Simulation summary

- intermetallic NiAl5 (P-3m1): DFT (PBEsol) DOS near E_F (about ±0.2 eV) 0.409 states/eV per atom
- HfZrCSb (P-3m1): BEEF-vdW DOS near E_F (about ±0.2 eV) 0.492 states/eV per atom
- intermetallic HfPt8 (I4/mmm), (100) slab, film thickness 16.8 Å: vdW-DF2 DOS near E_F (about ±0.2 eV) 1.039 states/eV per atom
- intermetallic Ir3Sn4, (10-11)-cut slab, t ≈ 7 Å, outermost Sn atoms replaced with Pb: DFT (PBEsol) (remark: doubtful) DOS near E_F (about ±0.2 eV) 0.517 states/eV per atom
- intermetallic PtCu2Al2 (P3m1), (11-20) slab, film thickness 8.1 Å: BLYP DOS near E_F (about ±0.2 eV) 0.428 states/eV per atom
- LaYAgZn (F-43m): r²SCAN+SOC DOS near E_F (about ±0.2 eV) 0.796 states/eV per atom, ⟨v_F⟩ 3.704 10⁵ m/s
- intermetallic ScPd2Sn, (10-10)-cut slab, ca. 12 Å thick, in the ordered crystal's own setting: DFT (r2SCAN) DOS near E_F (about ±0.2 eV) 0.497 states/eV per atom
- MoSi3C4 (Cm), (010) slab, film thickness 7.7 Å: MS-PBEl DOS near E_F (about ±0.2 eV) 0.301 states/eV per atom
- intermetallic MgTiAu4 (P4/mmm), (110) slab, film thickness 7.2 Å: DFT (PBEsol) DOS near E_F (about ±0.2 eV) 0.810 states/eV per atom
- VMn3Te8 (R-3m), sheet, 2 layers: rVV10 DOS near E_F (about ±0.2 eV) 0.504 states/eV per atom, spin polarization around the Fermi energy 43.32 %, largest local magnetic moment (spin contribution) 3.153 Bohr magnetons
- BaSbAs (P21/m), (010) slab, film thickness 8.5 Å: HISS (remark: doubtful) DOS near E_F (about ±0.2 eV) 0.282 states/eV per atom
- lanthanum phosphide (La3P2) (R-3m), (11-20) slab, film thickness 6.2 Å: hybrid DFT (HSE06) DOS near E_F (about ±0.2 eV) 0.774 states/eV per atom